Zr2RuAl3 (R-3m, #166) by N12 -> ΔHf -0.6 eV atom⁻¹
RbLi2ScSb2 (P-3m1, #164) by AM05 -> ΔHf -0.7 eV atom⁻¹
In3SbSeS (Cmcm, #63) by revTPSS (remark: doubtful: it includes the strain energy of another functional's geometry) -> ΔHf -0.3 eV atom⁻¹
InGa5P4As2 (P1, #1) by PBEsol -> ΔHf -0.3 eV atom⁻¹